{"compound": "the gas-phase dissociative ionization e⁻ + TaCl5(OH2) → TaCl4(OH2) + Cl⁺ + 2 e⁻", "method": "PBE0-D3(BJ)//ωB97X-D3(BJ)", "remark": "not checked against measurements", "thermochemical threshold energy at 0 K [eV]": 16.64}
{"compound": "greenockite (cadmium(II) sulfide)", "system": "Ge_S center, μi = μi(pure element) for every species", "method": "rev-vdW-DF2 with HSE06 band edges", "remark": "not checked against measurements", "formation energy with Fermi level in mid gap [eV]": 3.73, "most stable charge with Fermi level in mid gap [e]": 2}